Computed values

CHCO(a) → CHC(a) + O(a) on the Ir(111) facet was studied in harmonic transition-state theory on RPBE//rev-vdW-DF2, where its base-10 logarithm of the forward reaction rate constant in s⁻¹ at 200 °C equals -10.9, its base-10 logarithm of the forward reaction rate constant in s⁻¹ at 300 °C equals -6.8, its base-10 logarithm of the forward reaction rate constant in s⁻¹ at 400 °C equals -3.9 and its lg(k_rev/s⁻¹) at 300 °C, site-normalised, unit coverages equals 1.4.
A Cl atom (in Cl2HSi; bonded to Si; one of 2 alike) of reacted SiHCl3 (split into Cl2HSi (on Si) and Cl (on Si)) on unpassivated silicon (100) in the p(2×2) tilted-dimer structure (coverage 0.85 per nm²) was studied in r2SCAN+rVV10 (remark: other products may be lower), where its r(Cl-Si) equals 2.06 Å and its height above the topmost non-hydrogen atom of the adsorbate-free surface equals 2.4 Å.
RuSi (Pm-3m) (in tension along [100], other stresses relaxed) was studied in r2SCAN meta-GGA (remark: past the first instability in r2SCAN), where its [010] lateral strain at a longitudinal tensile strain of 8.8% equals -2.0 %, its [010] lateral strain at a longitudinal tensile strain of 10% equals -2.3 %, its [010] lateral strain at a longitudinal tensile strain of 10.9% equals -2.7 %, its [010] lateral strain at a longitudinal tensile strain of 12.5% equals -3.2 % and its [010] lateral strain at a longitudinal tensile strain of 15% equals -4.2 %.
Within harmonic transition-state theory on optB88-vdW//rev-vdW-DF2, cyclo[CH(O)CHCHCHCHCH]* + O* → cyclo[CCHCH(O)CHCHCH]* + OH* on Ru(10-15) (remark: the same calculation in rev-vdW-DF2 missed its lab check on barriers) is found to have a log10 of the site-normalized forward rate constant in s⁻¹ at unit coverages, 200 °C of 0.6, a log10 of the site-normalized forward rate constant in s⁻¹ at unit coverages, 300 °C of 2.8, a log10 of the site-normalized forward rate constant in s⁻¹ at unit coverages, 400 °C of 4.3 and a lg(k_rev/s⁻¹) at 300 °C, site-normalised, unit coverages of 6.1.
An O atom (neighbours Ga at 1.86 Å (which has 5 O), Zn at 1.98 Å (4 O), Zn at 2.16 Å (5 O), In at 2.21 Å (5 O)) in amorphous oxide with a metal composition of In:Ga:Zn = 3:1:2 (defect-free, quenched sample 2, 1 eV broadening, energy scale calibrated to ZnO's measured peak) was studied in r2SCAN with half a core hole (remark: such values missed their lab check; a learned potential made the glass), where its O K-edge XANES onset energy at σ = 0.25 Mb equals 532.01 eV, its centroid energy of the O K-edge absorption spectrum between 528 and 548 eV equals 538.89 eV, its energy position of peak 1 of 3 in the O K-edge X-ray absorption near-edge structure equals 534.8 eV, its absorption peak position E_peak at the O K edge (peak 2 of 3) equals 537.4 eV and its E_peak (O K-edge absorption, peak 3 of 3) equals 540.0 eV.
gaseous WOI3 was studied in ωB97M-V//PBE0-D3(BJ), where its ground-state spin degeneracy, 2S+1 equals 2.
Within B3LYP-D4/C-PCM with 12 explicit outer waters, aqueous [Cu(H3SiO4)(H2O)5]⁺ (octahedral, doublet, ligand bound by 1 O, protonated at O ×3; ligand, in any protonation state: silicate) is found to have an average Cu–O bond distance to the ligand of 1.927 Å, a ⟨r(Cu–OH2)⟩ of 2.225 Å, a total number of HBs donated to the outer solvating waters of 11 and a number of hydrogen bonds donated to the solute by outer-shell water molecules of 7.
AlFI3(a) → AlFI2(a) + I(a) on the Al-terminated (110) face of Al3Ti was studied in rev-vdW-DF2, where its d(Al–I) at the transition state for the bond being cleaved equals 2.73 Å, its abs(ν_imag) at the TS, rigid slab equals 58 cm^-1, its total net Bader charge of the adsorbed species in the TS geometry equals -0.97 e and its ZPE difference between transition state and initial state equals -0.02 eV.
A phosphorus-for-indium substitution (P_In) in bixbyite In2O3 (charge +2, on the In site with 6 O at 2.13 to 2.23 Å, atom: O with 1 P at 1.56 Å, 1.6 Å from the defect) was studied in HSE06 ΔSCF on r2SCAN geometries (remark: such values missed their lab check), where its ΔEB(O 1s) relative to the perfect crystal equals 1.86 eV.
The reaction C3H7Cl2Si* → C3H7* + Cl2Si* at a full inhibitor layer of trichloro(propyl)silane (bound by Si(nPr)Cl3 → SiC3H7Cl2* + Cl*; 2.0 per nm²) on bare (111) face of copper (1.48 nm² cell) was studied in optB88-vdW//r2SCAN+rVV10 (remark: r2SCAN+rVV10 missed its lab check on layers' densities and losses; an unconfirmed saddle), where its barrier height equals 1.53 eV.
Within HSE06 on r2SCAN geometries, a Zn atom (neighbours O at 1.96, 1.97, 1.99 and 2.02 Å; nearest metal In at 2.96 Å; 2.57 Å from the defect) at interstitial H (charge +1; as a hydroxyl; nearest metals Zn at 2.6 Å, Zn at 2.6 Å and In at 3.1 Å) in reduced-density amorphous InGaZnO4 (ρ = 4.75 g cm⁻³) (remark: such values missed their lab check; a learned potential made the glass; the sign means little, as η is near 1) is found to have a ⁶⁷Zn NMR quadrupolar coupling parameter C_Q of -9.7 MHz and an EFG asymmetry parameter η of 0.94.
The reaction [C5H7O2]* + Ru(EtCp)2 → EtCp* + [C5H7O2]Ru(EtCp) (Ru(EtCp)2 = bis(ethylcyclopentadienyl)ruthenium) at a full inhibitor layer of acetylacetone (enol) (bound by Hacac + NH2* → C5H7O2* + NH3; 3.4 per nm²), less one molecule per cell, on amorphous Si3N4 surface with 4.3 NH2 nm⁻² and 4.3 NH nm⁻² (1.16 nm² cell, gas at 10 Pa) was studied in transition-state theory on HSE06-D3(BJ)//r2SCAN+rVV10 (remark: not checked against measurements; from a constrained structure, not a true saddle; its edge-sharing tetrahedra may be unusually reactive; one patch of a glass that a learned potential made; the final products' energy is unknown; the slab has a lower form; with estimated vibrations), where its base-10 logarithm of the per-site net rate in s⁻¹ at 150 °C, assuming no competing reactions equals -74.6, its base-10 logarithm of the per-site net rate in s⁻¹ at 250 °C, assuming no competing reactions equals -60.6 and its base-10 logarithm of the per-site net rate in s⁻¹ at 350 °C, assuming no competing reactions equals -51.1.
the gas-phase dissociative ionization e⁻ + SiH3(StBu) → SiH3 + StBu⁺ (rearranged) + 2 e⁻ was studied in PBE0-D3(BJ)//ωB97X-D3(BJ) (remark: not checked against measurements), where its thermochemical reaction threshold ΔE(0 K) equals 9.81 eV.
One Ar atom in HfO2 in non-crystalline form (at one cell's lowest site, centred 1.68 Å from the nearest atom of the undisturbed glass, closest contact Ar to O 2.62 Å, at rest) was studied in r2SCAN+rVV10 (remark: a learned potential made the glass; bonds of the glass change), where its Ar Bader charge equals -0.03 e, its maximum displacement magnitude among the glass matrix atoms equals 1.30 Å, its glass-network distortion energy ΔE_dist equals 0.80 eV and its ΔE_strain remaining in the host after gas removal equals 0.56 eV.
gaseous AlMe(PH3)⁺ (doublet, cation of: methyl(phosphine)aluminium) was studied in ωB97X-D3(BJ), where its zero-point energy EZP equals 1.703 eV.
the aqueous oxidation of the Si-Si bond of SiF2-Si on an edge of a ten-atom cage cut from silicon and capped with H, as on a (100) face (a cluster model of silicon) by peracetic acid (3 further explicit waters, etchant at 1 mol/L, multistep oxidation) was studied in PBE0-D3(BJ)/SMD//B3LYP-D4 (remark: this method missed its lab check), where its largest free energy barrier at 25 °C measured from the reactants or any preceding minimum equals 45.8 kJ mol⁻¹ and its log10 of the pseudo-first-order Eyring rate constant per bond in s⁻¹ at 25 °C and 1 mol/L etchant equals 4.8.
An O atom (bonded to 1 In and 3 Zn; 2.87 Å from the defect) at an O vacancy (charge 0; the missing O was bonded to 1 In and 3 Zn; nearest metals In at 1.7 Å, Zn at 1.8 Å, Zn at 1.9 Å, Zn at 2.3 Å and Zn at 3.4 Å) in amorphous InZnO_x (In/Zn = 1/3) was studied in r2SCAN meta-GGA (remark: such values missed their lab check; a learned potential made the glass), where its ¹⁷O quadrupolar coupling constant C_Q equals -2.25 MHz and its EFG asymmetry parameter η equals 0.71.
An O atom (bonded to 1 In and 3 Zn; 3.97 Å from the defect) at an O vacancy holding one H (charge -1; as H on metal; the missing O was bonded to 2 Ga and 1 Zn; nearest metals Ga at 1.8 Å, Zn at 1.9 Å, Ga at 2.7 Å, Ga at 3.1 Å and Ga at 3.4 Å) in amorphous oxide with a metal composition of In:Ga:Zn = 1:1:4 was studied in LAK on r2SCAN geometries (remark: such values missed their lab check; a learned potential made the glass; it may ionize in a larger cell; metals trap two of the electrons, and in HSE06 such forms are almost never as stable as charge +1), where its ¹⁷O quadrupolar coupling constant C_Q equals 2.68 MHz.
Within r2SCAN+rVV10, the 180° domain wall on (100) in polar orthorhombic (Pca21) Hf0.75Zr0.25O2 (with the tetragonal pattern kept and the polar layers in register, cations ordered with one Zr in each 12-atom cell) is found to have a lav(Zr), domain interior of 2.159 Å, a lav(Hf), domain interior of 2.144 Å, an average bond length of Zr at the domain wall of 2.152 Å, an average bond length of Hf at the domain wall of 2.140 Å, an avg. Zr bond length, DW migration TS of 2.164 Å and an avg. Hf bond length, DW migration TS of 2.148 Å.
rutile-phase TiO2 containing 1 Al and 1 V in place of Ti atoms per 8 formula units (lowest arrangement found, stress-free, space group P1, the ideal rutile cell's axes a ≤ b, single domain at 0 K and fixed strain) was studied in DFT-LDA (remark: the same calculation in r2SCAN+rVV10 missed its lab check; the cell is polar, so this may be a frozen ferroelectric's response; undoped rutile TiO2 comes out much too soft), where its average static permittivity ⟨εs⟩ equals 64.3, its static k-value in the a direction equals 59.7, its total (electronic + ionic) dielectric constant along b equals 65.1 and its total (ionic + electronic) dielectric constant in the c direction equals 68.2.
Within rev-vdW-DF2, CNH2 on the Si/Ti-terminated (0001) surface of Ti5Si3 (remark: this method missed its lab check; the program warned about an electronic state) is found to have a formation energy w.r.t. CH4(g) + NH3(g) + H2(g) of 0.22 eV.
Within r2SCAN+rVV10, SiBr4 adsorbed on amorphous Al2O3 with 7.2 OH per nm² (coverage 0.90 per nm², intact) (remark: one small patch, and a learned potential made the glass; the surface is metastable, as it has a lower form; at best metastable, as a reacted form is lower in r2SCAN+rVV10) is found to have a surface distortion energy of 0.94 eV, a deformation energy of the adsorbate of 2.32 eV, an interaction energy of the strained adsorbate and surface in the distortion/interaction analysis of -4.23 eV, a nonlocal correlation contribution to the adsorption energy (dispersion) of -0.46 eV, a zero-point vibrational energy difference upon adsorption of 0.01 eV and a highest-frequency harmonic mode of the adsorbate of 773 cm^-1.
6-atom Sb nucleus on a Ta(110) substrate (lowest heaped or upright form) was studied in r2SCAN+rVV10, where its minimum Sb–Sb distance within the cluster equals 2.69 Å, its shortest distance to a surface Ta atom equals 2.70 Å, its total Bader charge of the cluster equals -2.10 e, its Hirshfeld-partitioned net spin moment on the supported cluster equals 0.0 μB and its adhesion energy of the cluster to the support, without cluster relaxation energy (positive = attractive) equals 13.54 eV.
Within r2SCAN+rVV10, NO adsorbed on hydroxylated α-cristobalite SiO2(101) with 4.9 single Si–OH groups per nm² (coverage 0.61 per nm², intact) (remark: this method missed its lab check) is found to have an adsorbate binding energy Eb (more negative = stronger binding) of -0.21 eV.